Al(C<sub>2</sub>H<sub>5</sub>)<sub>3</sub>Cl/RhAl(110) with mixed Al/Rh termination
functional: optB88-vdW//rev-vdW-DF2
remark: the same calculation in rev-vdW-DF2 missed its lab check
ΔE<sub>f</sub> [Al(s), CH<sub>4</sub>(g), HCl(g), H<sub>2</sub>(g) reference]: 1.66 eV

a-Ga-Zn-O (cation ratio Ga:Zn = 1:1), O atom (bonded to 2 Ga and 1 Zn at 1.85 to 1.98 Å), defect-free, quenched sample 1
functional: HSE06 on r²SCAN geometries
remark: such values missed their lab check; a learned potential made the glass
nuclear quadrupole coupling constant C_Q of ¹⁷O: -5.37 MHz

bixbyite In2O3 [Ia-3], N on O's site, neutral, 1 unpaired electron
functional: HSE06
shortest N–In interatomic distance: 2.13 angstrom
N–In stretching force constant for the nearest In atom: 8.7 eV/Å²
d(N–In) for the 2nd closest In atom: 2.19 angstrom
N–In stretching force constant for the 2nd nearest In atom: 6.7 eV/Å²
separation between nitrogen and its 3rd closest neighbouring indium atom: 2.19 angstrom
k<sub>stretch</sub>(N–In) for the 3rd nearest In: 6.2 eV/Å²

zinc blende GaP, Ti replacing Ga (Ti<sub>Ga</sub>), charge +1, no free-carrier scattering
functional: PBEsol (partly with r²SCAN force constants) + T-matrix and Boltzmann transport
remark: the same calculation in r2SCAN missed its lab check on dopants that give free carriers; the defect's scattering is probably a little low; from a small supercell, whose images affect the defect strongly
defect concentration for a 10% reduction in lattice thermal conductivity at 300 K: 4.3e+18 cm⁻³
defect concentration for a 50% reduction in lattice thermal conductivity at 300 K: 6.3e+19 cm⁻³

Ni<sub>2</sub>La<sub>3</sub>B<sub>2</sub>N<sub>3</sub> [I4/mmm], r2SCAN structure
functional: r2SCAN
ballistic-limit conductance per cross-sectional area, current crossing the (001) plane: 0.292 ×10¹⁵ S/m²
ballistic-limit conductance per cross-sectional area, current crossing the (100) plane: 0.601 ×10¹⁵ S/m²
ballistic-limit conductance per cross-sectional area, current crossing the (110) plane: 0.586 ×10¹⁵ S/m²
ballistic-limit conductance per cross-sectional area, current crossing the (101) plane: 0.592 ×10¹⁵ S/m²
ballistic-limit conductance per cross-sectional area, current crossing the (111) plane: 0.582 ×10¹⁵ S/m²

a-In–Ga–Zn–O with cation ratio In:Ga:Zn = 2:2:1, O atom (bonded to 2 In and 1 Ga; to 3 In and 1 Ga without the defect; 3.72 Å from the defect) at interstitial H (charge +1; as a hydroxyl; nearest metals In at 2.3 Å, Ga at 2.6 Å, In at 2.6 Å, In at 2.7 Å and Ga at 2.9 Å)
functional: LAK on r²SCAN geometries
remark: such values missed their lab check; a learned potential made the glass
nuclear quadrupole coupling constant C_Q of ¹⁷O: 4.73 MHz

two-atom system of uncharged Sr and Tl in free space, lowest electronic state found, relative to the separate atoms
functional: scalar-relativistic CCSD(T)
remark: not checked against measurements; lacks spin-orbit coupling, which matters here
two-body interaction energy at 3 Å separation: -0.066 eV

intermetallic Sc<sub>6</sub>Pb<sub>5</sub> [Ibam], r2SCAN structure, axes c < a < b
functional: HSE06 + Boltzmann transport with a constant relaxation time
remark: the same calculation in r2SCAN missed its lab check on Hall coefficients for a constant mean free path; a component's sign depends on the scattering that is assumed
initial slope dρ_H/dB of the ordinary Hall resistivity for B ∥ a at 295 K (negative if electron-like): 16.7 ×10⁻¹⁰ m³/C
initial slope dρ_H/dB of the ordinary Hall resistivity for B ∥ b at 295 K (negative if electron-like): 16.1 ×10⁻¹⁰ m³/C
low-field ordinary R<sub>H</sub> (295 K, H ∥ c): -0.941 ×10⁻¹⁰ m³/C
direction-averaged initial slope dρ_H/dB of the ordinary Hall resistivity at 295 K (negative if electron-like): 10.6 ×10⁻¹⁰ m³/C